Simulation summary

- gaseous MgCp2, name: bis(cyclopentadienyl)magnesium: r2SCAN-D4//ωB97X-D3(BJ) (remark: not checked against measurements; the ion is at best metastable) electron affinity E(optimized neutral) − E(optimized anion) -0.26 eV, VDE of the anion 1.16 eV
- MoH* dissociation into Mo* and H* on the Si-terminated (10-11) surface of hexagonal MoSi2: r2SCAN+rVV10//rev-vdW-DF2 (remark: the same calculation in rev-vdW-DF2 missed its lab check; the barrier may be too low, as DFT didn't follow the whole path) activation energy from the adsorbed reactant 0.40 eV
- atomic Cl adsorbed on Ni/Si-terminated NiSi(111) precovered with 1.9 acac per nm², 1.54 nm² cell, acac: acetylacetonate: rev-vdW-DF2 (remark: this method missed its lab check on clean surfaces; the clean surface's cell may differ in width) adsorption energy difference from the bare surface (positive if weaker) 0.01 eV
- polar Pca2₁ HfO2 with cation-site fractions of 3.12% Y and 3.12% Ta, fully relaxed, single Hf30YTaO64 SQS: DFT (LDA) (remark: not checked against measurements) computed band-gap energy (counting any defect levels) 3.7 eV
- surface reaction CHCO_ads → CH_ads + CO_ads over Ir(211): r2SCAN+rVV10//rev-vdW-DF2 (remark: not checked against measurements) ΔE of reaction with adsorbates at infinite separation -1.15 eV
- bare Mo(110) versus amorphous SiO2 with 4.1 OH per nm², initial uptake of MoCl5 after the inhibitor 2,2,6,6-tetramethyl-3,5-heptanedione (enol) (100 Pa; a full layer wherever it stays), precursor at 10 Pa: transition-state theory on rev-vdW-DF2//r2SCAN+rVV10 (no better than guessing on published processes) (remark: this method missed its lab check on sticking probabilities; first steps on ideal surfaces, not a film's selectivity; one patch of a glass that a learned potential made; the slab has a lower form; this approach missed its lab check on selectivity; uptake on Mo(110) may be too high; uptake on SiO2 may be too low) log10 of the uptake selectivity for Mo(110) over SiO2 (ratio of rates) at 250 °C 2.0, log10 of the uptake selectivity for Mo(110) over SiO2 (ratio of rates) at 400 °C 2.5, log10 of the uptake selectivity for Mo(110) over SiO2 (ratio of rates) at 550 °C 2.8
- Lu2Pd2Pb (P4/mbm), r2SCAN structure: LAK + Boltzmann transport with a constant relaxation time (remark: the same calculation in r2SCAN missed its lab check on Hall coefficients for a constant mean free path) low-field Hall coefficient R0 for H ∥ a at T = 295 K 1.66 ×10⁻¹⁰ m³/C, low-field ordinary Hall coeff. (295 K, B ∥ c, n-type negative) -0.984 ×10⁻¹⁰ m³/C, orientationally averaged weak-field ordinary Hall coefficient at 295 K 0.781 ×10⁻¹⁰ m³/C
- amorphous multicomponent oxide with In, Ga and Zn cations in a mole ratio of 1:1:2, O atom (neighbours Ga at 1.83 Å (which has 3 O), Zn at 1.94 Å (4 O), Zn at 1.97 Å (4 O); 2.73 Å from the defect) at an O vacancy (charge +1; the missing O was bonded to 1 In, 1 Ga and 2 Zn; nearest metals Zn at 1.8 Å, Ga at 1.9 Å, In at 2.2 Å, Zn at 2.4 Å and In at 3.4 Å): DFT-r2SCAN (remark: not checked against measurements; a learned potential made the glass; it may ionize in a larger cell; this form is never the stable one in HSE06) ¹⁷O Fermi contact term -49.3 MHz, ¹⁷O hyperfine tensor eigenvalue closest to zero -37.8 MHz, principal ¹⁷O HFCC (middle in magnitude) -38.0 MHz, ¹⁷O hyperfine coupling Azz (largest-magnitude principal value) -72.2 MHz